formula, case, theory, remark, quadrupole coupling C_Q of ⁷¹Ga [MHz]
a-InGaO (In:Ga = 1:5), "Ga atom (bonded to 4 O; 3.53 Å from the defect) at interstitial H (charge -1; as H on metal; nearest metals In at 1.8 Å, Ga at 2.5 Å, Ga at 2.7 Å, Ga at 2.9 Å and Ga at 3.0 Å)", HSE06 on r²SCAN geometries, such values missed their lab check; a learned potential made the glass; usually not the lowest form at this charge, 13.2